According to rev-vdW-DF2, ZrCuSi2 (space group P4/nmm) has an average DOS within approximately ±0.2 eV of the Fermi level of 0.429 states/eV per atom.

According to PBEsol, FeIrGa (space group P-62m) has a bulk modulus B of 202 GPa.

According to r²SCAN, BaIrNiCu(11-20) (space group No. 160) (thickness t = 8.4 Å) has an average DOS within approximately ±0.2 eV of the Fermi level of 0.908 states/eV per atom.

According to LDA, YPd5Sn (space group No. 123) has an average DOS within approximately ±0.4 eV of the Fermi level of 0.229 states/eV per atom.

According to r2SCAN+rVV10, MnGeS4 (space group No. 12) has a formation energy from the elements of -0.63 eV per atom.

According to r²SCAN, the (101) surface of Ru4FeGa5 (space group P4/mmm) (11.7 Å film) has a magnetization M of 0.31 μ_B/atom.

According to r2SCAN+SOC, Pt3Pd7(100) (space group No. 12) (thickness t = 6.9 Å) (remark: doubtful: it includes the strain energy of another functional's geometry) has a specific surface energy of 1.96 J m-2.

At the PBEsol level, a molybdenum atom occupying an iron lattice site (next to 8 Fe) in Mn7Fe9 (space group No. 221) (1 in every 18 substituted) shows a substitutional energy of 0.07 eV.

According to PBEsol+D3, SnGe4Si(010) (space group No. 8) (8.2 Å slab, dangling bonds saturated with H) has a calculated direct gap Eg,dir of 1.257 eV.

According to r²SCAN, γ-TiCu has an average DOS within approximately ±0.4 eV of the Fermi level of 0.566 states/eV per atom.

According to r2SCAN+D3(BJ), Hf3ZrTi2S4Se8 (space group P1) (remark: doubtful: the cell may not be fully relaxed) has an average nearest-neighbour interatomic distance of 2.543 Å.

According to SG4, a hafnium atom occupying a lanthanum lattice site (8-fold site) in La5CuBi3 (space group No. 193) (1 in every 20 substituted) has an average DOS within approximately ±0.4 eV of the Fermi level of 1.016 states/eV per atom.